First-principles data

Formula; Space group; Theory; Cohesive energy by the RPA [eV per atom]
cubic Co2HfGe; Fm-3m; the RPA on formation and cohesion (on r2SCAN's orbitals); 5.04